Computed values

[DFT (r2SCAN)] NbTi₂Mg₂N₅ in I4₁/a, #88: shear modulus = 180 GPa, Young's modulus = 433 GPa
[DFT (r2SCAN)] AlAuNb in P6̄m2, #187: shear modulus = 69.5 GPa, Young's modulus = 183 GPa
[DFT (PBE)] ZnNi₃Sm₂ in R3̄m, #166: shear modulus = 30.2 GPa, Young's modulus = 82 GPa
[r2SCAN+U] Fr2CdNiF6 in P63/mmc: shear modulus = 28 GPa, Young's modulus = 73 GPa
[r2SCAN+rVV10] Rb2LaNb2O7Cl in P4/mmm: shear modulus = 34 GPa, Young's modulus = 87 GPa
[DFT (r2SCAN)] PbYb₂ in P6₃/mmc, #194: shear modulus = 25.9 GPa, Young's modulus = 64 GPa
[DFT (PBE)] Nb4ReOs3 in Im-3m: shear modulus = 69.7 GPa, Young's modulus = 192 GPa
[r2SCAN+rVV10] SmAsS in Pnma, #62: shear modulus = 60 GPa, Young's modulus = 147 GPa
[DFT (r2SCAN)] TaLi₆KO₆ in R3̄m, #166: shear modulus = 54.5 GPa, Young's modulus = 139 GPa
[DFT (PBE)] TbB3O6 in Ibam: shear modulus = 61.2 GPa, Young's modulus = 161 GPa
[r2SCAN+U] Mn2(SO4)3 in P1: shear modulus = 29.2 GPa, Young's modulus = 74 GPa
[DFT (PBE)] Ni₃FeTmB₄ in Pmm2, #25: shear modulus = 96 GPa, Young's modulus = 251 GPa
[DFT (r2SCAN)] VTa₄Sb₄ in I4/m, #87: shear modulus = 44.5 GPa, Young's modulus = 115 GPa
[r2SCAN+rVV10] CdCe₂N₂Te₂ in P4₂/nmc, #137: shear modulus = 32 GPa, Young's modulus = 84 GPa
[DFT (r2SCAN)] CeRbS₂ in R3̄m, #166: shear modulus = 23.9 GPa, Young's modulus = 60 GPa
[r2SCAN+rVV10] tetragonal CsAuI3 perovskite in I4/mmm: shear modulus = 7 GPa, Young's modulus = 19 GPa
[DFT (r2SCAN)] YTe in P63/mmc: shear modulus = 32 GPa, Young's modulus = 82 GPa
[DFT (r2SCAN)] AuGd in Cmcm, #63: shear modulus = 24 GPa, Young's modulus = 65 GPa
[DFT (r2SCAN)] HfH₃ in Pm3̄n, #223: shear modulus = 70 GPa, Young's modulus = 184 GPa
[DFT (r2SCAN)] GaInSrH₂ in P3m1, #156: shear modulus = 36 GPa, Young's modulus = 85 GPa
[DFT (PBE)] NbZrP in Pnma, #62: shear modulus = 100.2 GPa, Young's modulus = 252 GPa
[DFT (PBE)] YRh3 in Pm-3m: shear modulus = 72 GPa, Young's modulus = 187 GPa
[DFT (PBE)] FeWZr in Cmcm, #63: shear modulus = 62 GPa, Young's modulus = 167 GPa
[DFT (r2SCAN)] ThCr2Si2-type Pd₂LaAs₂: shear modulus = 41 GPa, Young's modulus = 109 GPa